Computed values

At the HSE06 level, a (110) film of YAuAgIn (about 10 Å thick, with Pd for the outermost Ag) shows a work function of 3.55 eV.
At the vdW-DF-C09 level, the (001) surface of Ba2GaSe (space group Cmcm) (9.0 Å film) shows a work function of 1.49 eV.
According to MGGAC, the (100) surface of ZnCo2Sc2 (space group Immm) (5.9 Å thin film) has a work function of 4.09 eV.
At the optPBE-vdW level, the (11-20) surface of RuCo3 (space group P-6m2) (5.1 Å film) shows a work function of 4.73 eV.